DFT results

harmonic transition-state theory on r²SCAN+rVV10//rev-vdW-DF2 run on reaction CHC* → CH* + C* on N-terminated ε-TaN(10-11) (remark: the same calculation in rev-vdW-DF2 missed its lab check on barriers) finished: log10 of the forward rate coefficient in s⁻¹ at 200 °C = -12.9, log10 of the forward rate coefficient in s⁻¹ at 300 °C = -8.3, log10 of the forward rate coefficient in s⁻¹ at 400 °C = -5.1, log10 of the reverse rate constant in s⁻¹ at 300 °C, per site at unit coverages = -8.0
HSE06-D3//r²SCAN+rVV10 run on Hf(OiPr)4 adsorbed on dried amorphous SiO2, with strained, exposed Si and 1.4 free OH per nm², coverage 0.34 per nm², reacted: split into HfC9H21O3 (on O and Si) and C3H7O (on Si), 1 Hf-O bond opened (remark: the same calculation in r2SCAN+rVV10 missed its lab check; one small patch, and a learned potential made the glass; counts from the monomer, though the vapour can be largely dimers; the surface is metastable, as it has a lower form; other products may be lower) finished: adsorption energy of the reacted state relative to the gas-phase molecule (negative if exothermic) = -5.08 eV
DFT-r2SCAN run on bixbyite In₂O₃, Cr replacing In (CrIn), in its lowest form at each charge (remark: the supercell may bias an open shell's anisotropy; not checked against measurements) finished: P_min (q = +1, EF at VBM), lowest principal value of the elastic dipole tensor Pij (P > 0 for expansion) = -10.9 eV, middle principal elastic dipole moment at charge +1, Fermi level at VBM (sign convention: positive expands the crystal) = -10.5 eV, largest eigenvalue of the defect force-dipole tensor at charge +1, with the Fermi level at the valence band edge (positive when the defect expands the lattice) = -9.9 eV
transition-state theory on rev-vdW-DF2//r²SCAN+rVV10 (no better than guessing on published processes) run on pristine Cu(111) compared to a-HfO₂ with a surface OH density of 6.7 per nm², initial uptake of (cyclopentadienyl)tris(dimethylamido)hafnium after the inhibitor diethyl sulfide (100 Pa; a full layer wherever it stays), precursor at 10 Pa (remark: this method missed its lab check on sticking probabilities; first steps on ideal surfaces, not a film's selectivity; one patch of a glass that a learned potential made; this approach missed its lab check on selectivity; uptake on Cu(111) is rough) finished: lg of the substrate-to-substrate uptake rate ratio, Cu(111) divided by HfO₂, T = 150 °C = -1.6, lg of the substrate-to-substrate uptake rate ratio, Cu(111) divided by HfO₂, T = 250 °C = -2.5, lg of the substrate-to-substrate uptake rate ratio, Cu(111) divided by HfO₂, T = 350 °C = -2.8
binary-encounter-Bethe (BEB) theory on Hartree-Fock orbitals with an ωB97M-V threshold run on gaseous BH2(OH2), name: aquadihydridoboron (remark: not checked against measurements) finished: σ_ion (total, electron impact, 50 eV) = 5.51 Å², σ_ion (total, electron impact, 70 eV) = 5.68 Å², σ_ion (total, electron impact, 100 eV) = 5.43 Å², σ_ion (total, electron impact, 200 eV) = 4.24 Å², σ_ion (total, electron impact, 500 eV) = 2.47 Å², σ_ion (total, electron impact, 1000 eV) = 1.50 Å²
scalar-relativistic LDA run on pair of neutral Fe and Bi atoms in vacuum, lowest electronic state found, relative to the separate atoms (remark: not checked against measurements) finished: interatomic potential at 0.8 Å = 481.8 eV, interatomic potential at 0.9 Å = 299.5 eV
r²SCAN+rVV10 run on clean Ru(0001) surface, reaction BuNH2 → C4H10N* + H* (by C-H scission; BuNH2 = butylamine), 1.01 nm² cell (remark: not checked against measurements) finished: E(adsorbed products) − E(separated reactants) = -2.12 eV
DFT-HSE06 run on F on O's site in amorphous In-Ga oxide (In:Ga = 2:1), at an O site originally bonded to Ga at 1.87 Å, Ga at 1.89 Å, In at 2.41 Å, In at 2.47 Å (remark: a learned potential made the glass; not checked against measurements; one site in one model) finished: reaction energy ΔE for V_O (charge 0) + ½F₂ → filled site (charge +1) with EF at the conduction band minimum (negative if favourable) = -4.37 eV, reaction energy ΔE for V_O (charge +2) + ½F₂ → filled site (charge +1) with EF at the conduction band minimum (negative if favourable) = -3.78 eV
HSE06 on r²SCAN geometries run on InGaZnO₄ (amorphous, low density, 4.75 g/cm³), In atom (bonded to 5 O; 3.13 Å from the defect) at interstitial H (charge -1; as a hydroxyl; nearest metals Ga at 2.3 Å, In at 2.6 Å, Zn at 3.0 Å, Ga at 3.1 Å and In at 3.1 Å) (remark: such values missed their lab check, which had only other elements; a learned potential made the glass; metals trap two of the electrons, and in HSE06 such forms are almost never as stable as charge +1) finished: ¹¹⁵In nuclear quadrupole coupling constant (C_Q) = 221 MHz
HISS run on interstitial N₂ molecule in amorphous In-Ga-Zn oxide (In:Ga:Zn = 1:1:4), mean over sites beside voids, Fermi level at the conduction band minimum, against N2 gas (remark: a learned potential made the glass; not checked against measurements; without dispersion) finished: charged-state formation energy (q = 0) = 1.09 eV
transition-state theory on r²SCAN+rVV10 run on bare W(110), (cyclopentadienyl)tris(dimethylamido)hafnium adsorbed on a full inhibitor layer of isopropanol (bound by iPrOH → C3H7O* + ½ H2; 4.0 per nm²), less one molecule per cell,, 1.48 nm² cell (remark: not checked against measurements; with estimated vibrations) finished: Arrhenius E_des for intact molecular desorption at 250 °C = 0.64 eV, base-10 logarithm of the Arrhenius A factor for non-dissociative desorption in s⁻¹ at 250 °C = 19.1, log10 of the rate coefficient for molecular desorption in s⁻¹ at 150 °C = 11.4, log10 of the rate coefficient for molecular desorption in s⁻¹ at 250 °C = 12.9
r²SCAN+rVV10 run on 6-atom Sn nanocluster on the hydroxylated α-Al₂O₃(0001) surface carrying 15.3 bridging OH per nm², lowest flat-lying form (remark: the flat form isn't level) finished: shortest Sn-Sn internuclear distance in the cluster = 2.85 Å, shortest bond length to surface O = 2.46 Å, cluster charge by Bader (QTAIM) partitioning = 0.16 e, Hirshfeld net spin population N↑ − N↓ of the cluster = 0.0 μB, adhesion energy of the cluster to the support, without cluster relaxation energy (positive = attractive) = 2.23 eV
ωB97M-V//ωB97X-D3(BJ) run on gaseous Rh(C2H4), name: (ethylene)rhodium (remark: not checked against measurements) finished: vertical ionization energy = 7.21 eV, IP_ad = 7.02 eV
ωB97X-D3(BJ) run on gaseous SiF3(OiPr), name: trifluoro(isopropoxy)silane finished: Hirshfeld atomic charge of Si = 0.63 e, Hirshfeld charge on each F atom = -0.18 e, sum of Hirshfeld atomic charges over the isopropoxido ligand = -0.07 e
transition-state theory on rev-vdW-DF2//r²SCAN+rVV10 run on a-Si₃N₄ with 4.3 NH₂/nm² and 4.3 NH/nm², reaction N-H* + TiI4 → N-TiI3* + HI, 1.16 nm² cell, gas at 10 Pa (remark: this method missed its lab check on sticking probabilities; its edge-sharing tetrahedra may be unusually reactive; one patch of a glass that a learned potential made; other bonds change too; the adsorbed by-product has given its proton to another atom; the slab has a lower form) finished: log10(r_net / s⁻¹) per site at 150 °C, competing reactions neglected = 3.6, log10(r_net / s⁻¹) per site at 250 °C, competing reactions neglected = 2.5, log10(r_net / s⁻¹) per site at 350 °C, competing reactions neglected = 1.6, log10(r_net / s⁻¹) per site at 450 °C, competing reactions neglected = 1.0
transition-state theory on r²SCAN+rVV10 run on bare TiN(100), MoOCl4 adsorbed on a full inhibitor layer of ethanol (bound by EtOH → C2H5O* + ½ H2; 6.7 per nm²), less one molecule per cell,, 1.78 nm² cell, gas at 10 Pa (remark: not checked against measurements; with estimated vibrations) finished: log10(equilibrium coverage) of the molecularly adsorbed species at 400 °C, as a fraction of sites and with reactions neglected = 0.0